Within B3LYP-D4/C-PCM, the aqueous cleavage of the Si-O bond of SiH2(SiH3)-OH (a cluster model of silicon) by water (helped by H3PO4) (3 added explicit waters, c(etchant) = 1 mol/L, along the associative path) (remark: this method missed its lab check) is found to have a Gibbs free energy increase at 25 °C between the two points that define the ωB97M-V barrier of 59.3 kJ mol⁻¹.
the aqueous cleavage of the Sn-O bond of Sn(OH)3-OGa(OH)2(H2O) (a cluster model of an oxide of In, Ga, Zn or Sn, such as IGZO or ITO) by water (hydrolysis in pure water, 3 additional explicit water molecules) was studied in B3LYP-D4/C-PCM (remark: this method missed its lab check; the metal has fewer neighbors than in many solids, so may react far more easily than its film; the metal may hold too few waters; ωB97M-V's barriers on metals are below measured ones; forms with a further bridge, which can be much lower, were left out), where its Gibbs free energy increase at 25 °C between the two points that define the ωB97M-V barrier equals 41.3 kJ mol⁻¹.
Within B3LYP-D4/C-PCM, Si-H oxidation in Si(SiH3)(OH)2-H by ethaneperoxoic acid with HF in water (Si cluster model) (1 mol dm⁻³ preassociated etchant, 3 further water molecules treated explicitly, oxidation in more than one elementary step) (remark: this method missed its lab check) is found to have a Gibbs free energy increase at 25 °C between the two points that define the ωB97M-V barrier of 77.7 kJ mol⁻¹.
the aqueous cleavage of the Si-O bond of Si(OH)F2-OSiH3 (a cluster model of SiO2) by water (no further explicit waters, etchant at 1 mol/L, associative path) was studied in B3LYP-D4/C-PCM (remark: this method missed its lab check), where its Gibbs free energy increase at 25 °C between the two points that define the ωB97M-V barrier equals 128.6 kJ mol⁻¹.